Calculated properties

* CoI2* → CoI* + I* on Co/Si-terminated CoSi(100): rev-vdW-DF2 Co-I bond length in the transition state (breaking bond) 4.49 Å, absolute value of the transition-state imaginary frequency, frozen slab 26 1/cm, Q_ads^TS (Bader, net) -0.77 e, zero-point vibrational energy correction to the forward reaction barrier -0.01 eV